First-principles data

In diffusion along the coincidence interface of Rh(111) with Al-terminated α-Al2O3(0001), 3:1 coincidence cell, rotation angle 30°, Al2O3 strained by -2.2% and -2.2% / PBEsol (remark: the same calculation in r2SCAN missed its lab check; an idealized interface; the cell's two interfaces act on each other across the thin layer) / migration barrier of the pair of substitutional In and a vacancy on Rh sites (along [-101]): 1.90 eV / migration barrier of the pair of substitutional In and a vacancy on Rh sites (along [1-21]): 1.90 eV
CoSi2 (cobalt silicide) (Fm-3m), diffusion of interstitial gallium / optB86b-vdW on r2SCAN geometries (remark: not checked against measurements; a lower, disordered structure isn't counted) / migration barrier (within the (010) plane): 2.73 eV / migration barrier (in all three dimensions): 2.82 eV / solution energy at the highest saddle (against bulk Ga): 4.51 eV
amorphous InGaZnO4 of low density (5.53 g/cm³), O atom (of a hydroxyl; neighbours In at 2.13 Å (which has 6 O), In at 2.13 Å (5 O); H at 0.972 Å; 0.97 Å from the defect) at interstitial H (charge +1; as a hydroxyl; nearest metals In at 2.6 Å, In at 2.7 Å, Zn at 2.8 Å, Zn at 3.0 Å and In at 3.1 Å), 1 eV broadening, energy scale calibrated to ZnO's measured peak / r2SCAN with half a core hole (remark: such values missed their lab check; a learned potential made the glass) / onset of the O K-edge absorption (where the cross-section reaches 0.25 Mb): 533.73 eV / centroid of the O K-edge absorption (over 528 to 548 eV): 539.72 eV / peak energy of the O K-edge absorption (1st of 2 peaks): 535.9 eV / peak energy of the O K-edge absorption (2nd of 2 peaks): 538.5 eV
Co (Fm-3m), pair of carbon interstitials, 108 atoms in the defect-free supercell / r2SCAN / C-C distance (in the most stable configuration found): 3.72 Å
missing As atom with added H near the Al2O3-on-Ga-terminated-GaAs(001) interface, 1.7 Å from interface 1 into the GaAs, whose upper (001) face is cation-terminated and abuts Al2O3 / HISS (remark: one site in one model; a metastable level in HSE06; includes a wider rearrangement of the stack; its depth differs with its charge; the same calculation in HSE06 missed its lab check) / transition level above valence band of GaAs (-1/-2): 1.05 eV
bare NiSi (010) substrate (Pnma axes, b < a, c), surface Ni atom (bonded to 4 Si, and to Hf of the adsorbate; 0.1 Å below the adsorbate-free surface's top heavy atom) beside intact adsorbed Hf(NMe2)4, surface coverage 0.44 nm⁻² / RPBE ΔSCF on r2SCAN+rVV10 geometries (remark: its lab check passed, but had no case like this; the thin slab distorts; the surface is metastable, as it has a lower form; partly dissociated, with a bond stretched by over 18%; its calibration, in a metal, may not carry over) / core-level Ni 2p3/2 binding energy (from the Fermi level, calibrated to one measured line): 853.04 eV
α-BeO, point defect H_i, total spin moment of 0 μB in the +1 charge state and 1 μB in the 0 charge state, with a metastable structure in the +1 charge state / DD-r2SCAN (remark: one charge is never the lowest (negative U)) / transition level above valence band (+1/0): 6.95 eV / transition level below conduction band (+1/0): 4.76 eV
bare (110)-oriented RuAl surface, ordered monolayer of the phosphonic acid C6H2F5O3P (R-PO(OH)2 → RPO3H* + ½ H2, R = pentafluorophenyl), coverage 3.99 molecules nm⁻², 2 per surface cell / rev-vdW-DF2 (remark: r2SCAN+rVV10's magnetism here may be an artefact) / mean number of bonds to the surface: 2.5 per molecule / mean bond length from the molecule's O to the surface's Al: 1.94 Å / mean bond length from the molecule's O to the surface's Ru: 2.33 Å
Au on Hf's site in amorphous Hf41Si11N48, mean over sites / PBEsol on r2SCAN geometries (remark: not checked against measurements; a learned potential made the glass; some hops differ from the host atom's; some hops end in hardly any well; sites were chosen for an easy hop of the host's atom) / activation energy of the vacancy hop relative to Hf's own (barrier difference less binding): -0.77 eV
α-cristobalite SiO2(101) with 4.9 single silanols per nm², band of the antisymmetric Mo-N stretch of N bonded to two C and Mo (mixed with the symmetric N-C stretch of CH3 bonded to N; rock of CH3 bonded to N; one mode per cell) at the reacting site after the step O-Mo(NMe2)3* → O-MoH(NMe2)2* + MeN=CH2 (earlier: Mo(NMe2)4 binds at O-H and loses NMe2 as HNMe2), 1.6 nm² cell / PBEsol (remark: the product may have lower forms) / mean length of the stretching bonds: 1.897 Å
non-crystalline Ga-Zn oxide of metal composition Ga:Zn = 5:1, O atom (bonded to 3 Ga at 1.83 to 1.99 Å), quenched sample no. 6, free of defects / HSE06 on r2SCAN geometries (remark: such values missed their lab check; a learned potential made the glass) / quadrupole coupling C_Q of ¹⁷O: 5.92 MHz
Si2N2O with an amorphous structure, reaction Si-N + CH3OH → Si-OCH3 + H-N of one molecule with one Si-N bond, at the saddle point of the reaction at a single typical 1.72 Å bond, target Si 4-fold coordinated by N, leaving N 3-fold by Si at 118° and 128° to the bond / r2SCAN+rVV10 (remark: a learned potential made the glass; other bonds change too; the attacked bond doesn't fully break) / imaginary wavenumber with the rest of the glass held still: 784 cm-1 / distance from the attacked Si to the leaving N: 1.85 Å / distance from the attacked Si to the molecule's O: 2.03 Å / distance from the molecule's O to the transferred H: 1.15 Å / distance from the leaving N to the transferred H: 1.36 Å
bare monoclinic ZrO2(-111), surface O atom (bonded to 2 Zr, and to C of the adsorbate; level with the adsorbate-free surface's top heavy atom) beside intact adsorbed CF3COOH, coverage 0.75 per nm² / r2SCAN on r2SCAN+rVV10 geometries (remark: at best metastable, as a reacted form is lower; a bond of the surface opens) / Bader charge of O (ground state): -1.28 e / Bader charge of O (with the core hole, counting its charge): -0.76 e
rutile SnO2 (P42/mnm), point defect Sc_Sn, charge +1, spin 1, about C2v symmetry, nucleus: Sn with 6 O at 2.04 to 2.09 Å, 4.81 Å from the atom with the most spin, mean of 4 alike / DD-PBE0 on HSE06 geometries (remark: the isotropic part lacks core polarization) / isotropic ¹¹⁹Sn hyperfine coupling a: 8.01 MHz / axial ¹¹⁹Sn hyperfine coupling b (A∥ = a + 2b): -0.40 MHz
(-111) facet of monoclinic HfO2, bare before replacement of O by 2 Cl at 5.3 nm⁻², recoil ejection of HfCl2 from the surface, HfCl2 kicked as a unit along the outward surface normal, shared ligands included, bound by 4 Hf-O and 2 Cl-Hf bonds, Hf 5.73 Å below the topmost atom, 1.31 nm² supercell, T = 0 K / r2SCAN / mean length of its Hf-O bonds to the surface (before the kick): 2.06 Å / mean length of its Cl-Hf bonds to the surface (before the kick): 2.47 Å / mean Hf-Cl bond length within the group (before the kick): 2.61 Å / total Bader charge of the group (before the kick): 1.30 e / Bader charge of the kicked Hf (before the kick): 2.54 e / mean Bader charge of the Hf bonded to it (before the kick): 2.54 e
aqueous-phase scission of the silicon–oxygen bond in SiF3-OSi(OH)3 (a molecular model for SiO2) by the OH⁻ ion, associative attack at 1 molar etchant, with 6 more water molecules included explicitly / PBE0-D3(BJ)/SMD//B3LYP-D4 (remark: this method missed its lab check) / Gibbs energy of the third intermediate relative to the separated reactants (adduct, 25 °C): -54.2 kJ/mol / Gibbs energy of the fourth intermediate relative to the separated reactants (adduct, 25 °C): -27.0 kJ/mol / Gibbs energy of the fifth intermediate relative to the separated reactants (adduct, 25 °C): -39.0 kJ/mol / Gibbs energy of the product complex relative to the separated reactants (25 °C): -74.6 kJ/mol